DFT results

1. LaSbO₄ (Pbcn), (010) surface plane, 12.9-Å-thick slab: PBE0@PBE electron affinity 1.72 eV
2. Ga₄Ta₃NbO₁₆ (I4̄2m): DFT (PBEsol) bulk modulus 183 GPa
3. CsK₃ (P4/mmm): DFT (PBEsol) volume 77.5 Å³ per atom
4. TaP (P6̄m2), (112̄0) surface plane, 6.6-Å-thick slab: DFT (PBEsol) mean distance to the nearest neighbour 2.463 Å, distance between the film's outermost nuclei 5.103 Å, shortest distance between two atoms 2.440 Å